Q: What does r²SCAN give for diffusion of the Al vacancy along the Σ5 (310)[001] symmetric tilt grain boundary in L12 Al3Sc (remark: not checked against measurements)?
A: The segregation energy from the same defect in bulk Al3Sc (negative if bound) is -1.12 eV.